We ran DFT-HSE06 on CsAgF2 (P4/mmm) and found that its N_v*K* for holes (HSE06) is 7.1, its smallest eigenvalue of the HSE06 hole effective mass tensor is 0.68 m₀, its minimum same-k energy spacing between the topmost valence band and the next near the valence band maximum in HSE06 is 1.77 eV, its assured hole Fermi surface complexity factor (HSE06) is 3.0 and its assured hole density-of-states effective mass (HSE06) is 2.02 m₀.
We ran DFT-HSE06 on Nb3PaO10 (P6/mmm) and found that its N_v*K* for holes (HSE06) is 1.9, its smallest eigenvalue of the HSE06 hole effective mass tensor is 1.37 m₀, its maximum effective mass of holes over all directions with the HSE06 hybrid functional is 3.52 m₀, its minimum same-k energy spacing between the topmost valence band and the next near the valence band maximum in HSE06 is 0.01 eV, its assured hole Fermi surface complexity factor (HSE06) is 1.9 and its assured hole density-of-states effective mass (HSE06) is 3.60 m₀.
When WAs2Te2 (R3m) is calculated with DFT-HSE06, the N_v*K* for holes (HSE06) is 1.0, the smallest eigenvalue of the HSE06 hole effective mass tensor is 0.80 m₀, the maximum effective mass of holes over all directions with the HSE06 hybrid functional is 1.00 m₀, the minimum same-k energy spacing between the topmost valence band and the next near the valence band maximum in HSE06 is 0.84 eV, the assured hole Fermi surface complexity factor (HSE06) is 1.0 and the assured hole density-of-states effective mass (HSE06) is 0.84 m₀.
When RhSiSe (Pbca) is calculated with DFT-HSE06, the N_v*K* for holes (HSE06) is 5.8, the smallest eigenvalue of the HSE06 hole effective mass tensor is 0.33 m₀, the maximum effective mass of holes over all directions with the HSE06 hybrid functional is 0.85 m₀, the minimum same-k energy spacing between the topmost valence band and the next near the valence band maximum in HSE06 is 0.00 eV, the assured hole Fermi surface complexity factor (HSE06) is 2.1 and the assured hole density-of-states effective mass (HSE06) is 1.06 m₀.
We ran DFT-HSE06 on SrTl2Te2 (P-3m1) and found that its N_v*K* for holes (HSE06) is 0.9, its smallest eigenvalue of the HSE06 hole effective mass tensor is 0.30 m₀, its maximum effective mass of holes over all directions with the HSE06 hybrid functional is 0.51 m₀, its minimum same-k energy spacing between the topmost valence band and the next near the valence band maximum in HSE06 is 0.55 eV, its assured hole Fermi surface complexity factor (HSE06) is 0.9 and its assured hole density-of-states effective mass (HSE06) is 0.33 m₀.
When orthorhombic TlF (Pbcm) is calculated with DFT-HSE06, the N_v*K* for holes (HSE06) is 14.5, the smallest eigenvalue of the HSE06 hole effective mass tensor is 1.42 m₀, the maximum effective mass of holes over all directions with the HSE06 hybrid functional is 4.46 m₀, the minimum same-k energy spacing between the topmost valence band and the next near the valence band maximum in HSE06 is 0.00 eV, the assured hole Fermi surface complexity factor (HSE06) is 14.5 and the assured hole density-of-states effective mass (HSE06) is 11.77 m₀.
We ran DFT-HSE06 on BeCd3Se4 (P-43m) and found that its N_v*K* for holes (HSE06) is 2.1, its smallest eigenvalue of the HSE06 hole effective mass tensor is 1.18 m₀, its maximum effective mass of holes over all directions with the HSE06 hybrid functional is 1.18 m₀, its minimum same-k energy spacing between the topmost valence band and the next near the valence band maximum in HSE06 is 0.00 eV, its assured hole Fermi surface complexity factor (HSE06) is 2.1 and its assured hole density-of-states effective mass (HSE06) is 1.92 m₀.
We ran DFT-HSE06 on WIn2N4 (I-42d) and found that its N_v*K* for holes (HSE06) is 1.5, its smallest eigenvalue of the HSE06 hole effective mass tensor is 1.96 m₀, its maximum effective mass of holes over all directions with the HSE06 hybrid functional is 2.10 m₀, its minimum same-k energy spacing between the topmost valence band and the next near the valence band maximum in HSE06 is 0.02 eV, its assured hole Fermi surface complexity factor (HSE06) is 1.5 and its assured hole density-of-states effective mass (HSE06) is 2.71 m₀.